formula & space group & system & method & remark & Fermi surface area (both spin channels included) [Å⁻²] & mean Fermi velocity v$_{F}$ [×10⁵ m/s] & DOS at E$_{F}$ [states/(eV atom)] \\
\hline
hcp Zn & - & - & TASK & not checked against measurements & 31.7 & 17.2 & 0.174 \\
L21 ScNi$_{2}$Ga & - & - & r2SCAN + spin-orbit coupling & not checked against measurements & 34.9 & 5.14 & 0.577 \\
δ-AuSn & - & - & RPBE & not checked against measurements & 26.5 & 11.7 & 0.358 \\
intermetallic Ni$_{3}$Sn & Pmmn & cell chosen so that a < b & DFT (PBEsol) & not checked against measurements & 30.4 & 4.17 & 0.587 \\
rock-salt SnAs & Fm-3m & - & DFT (PBEsol) & not checked against measurements & 32.8 & 15.0 & 0.318 \\
L21 Ru$_{2}$NbAl & - & - & DFT (r2SCAN) & not checked against measurements; it has a gap in HSE06, so may be no metal & 1.37 & 3.61 & 0.0354 \\
intermetallic Ti$_{2}$Rh & I4/mmm & - & RPBE & not checked against measurements & 20.1 & 4.41 & 0.456 \\
L12 NbZn$_{3}$ & Pm-3m & - & DFT (PBEsol) & not checked against measurements & 20.8 & 6.31 & 0.332 \\
Sc2RuIn & P4/mmm & - & hybrid DFT (HSE06) & not checked against measurements & 15.8 & 8.23 & 0.242 \\
YRh5 & P6/mmm & - & LAK & not checked against measurements; the lattice has imaginary phonons at 295 K in one or more functionals & 42.0 & 4.56 & 1.14 \\
beta-MoB & - & - & LAK & not checked against measurements & 41.7 & 7.09 & 0.417 \\
Cu2Sb & P4/nmm & - & RPBE & not checked against measurements & 26.4 & 9.16 & 0.325 \\
FeB-type HfSi & Pnma & - & RPBE & not checked against measurements & 9.60 & 5.26 & 0.207 \\
purple plague (AuAl2) & Fm-3m & - & TASK & not checked against measurements & 29.6 & 12.8 & 0.279 \\
fluorite-type CoSi2 & Fm-3m & - & r2SCAN + spin-orbit coupling & not checked against measurements & 32.7 & 8.17 & 0.320 \\
ε-Au$_{3}$In & - & cell chosen so that a < b & DFT (PBEsol) & not checked against measurements & 32.7 & 12.3 & 0.309 \\
intermetallic LiRuIn$_{2}$ & Fm-3m & - & TASK & not checked against measurements & 31.0 & 8.02 & 0.452 \\
hafnium nickel silicide (HfNi$_{2}$Si$_{2}$) & I4/mmm & - & hybrid DFT (HSE06) & not checked against measurements & 31.2 & 7.82 & 0.341 \\
B2 AuCd & Pm-3m & - & LAK & not checked against measurements; the lattice has imaginary phonons at 295 K in one or more functionals & 32.7 & 16.0 & 0.241 \\
C54 TiSi2 & Fddd & with a the shortest axis and c the longest & r2SCAN + spin-orbit coupling & not checked against measurements & 25.2 & 7.02 & 0.354 \\
B2 ScCu & Pm-3m & - & DFT (r2SCAN) & not checked against measurements & 32.8 & 5.87 & 0.619 \\
Mg$_{2}$Ni$_{3}$Si Laves phase & - & - & hybrid DFT (HSE06) & not checked against measurements; this method has a lower state, which isn't used & 18.6 & 7.40 & 0.256 \\
CaAg & Cmcm & - & hybrid DFT (HSE06) & not checked against measurements & 22.4 & 8.52 & 0.514 \\
lutetium palladium silicide (LuPd$_{2}$Si$_{2}$) & I4/mmm & - & LAK & not checked against measurements & 27.7 & 7.19 & 0.408 \\
intermetallic TiNi$_{2}$Cu & Pmmn & cell chosen so that a < b & r2SCAN + spin-orbit coupling & not checked against measurements & 25.9 & 4.25 & 0.504 \\
CuAuSn & I4/mmm & - & LAK & not checked against measurements & 27.6 & 12.1 & 0.276 \\
ε-NiIn & P6/mmm & - & hybrid DFT (HSE06) & not checked against measurements; this method has a lower state, which isn't used & 22.7 & 9.68 & 0.304 \\
rhodium silicide (Rh$_{2}$Si) & Pnma & - & DFT (PBEsol) & not checked against measurements & 23.3 & 2.81 & 0.789 \\
Re3N & P-6m2 & - & r2SCAN + spin-orbit coupling & not checked against measurements & 35.4 & 6.49 & 0.434 \\
Al6Re & Cmcm & - & hybrid DFT (HSE06) & not checked against measurements & 10.2 & 6.79 & 0.167 \\
body-centered cubic Mg & - & - & r2SCAN + spin-orbit coupling & not checked against measurements; the lattice has imaginary phonons at 295 K in one or more functionals & 33.5 & 12.7 & 0.386 \\
L12 TiIr$_{3}$ & - & - & LAK & not checked against measurements & 36.3 & 5.86 & 0.688 \\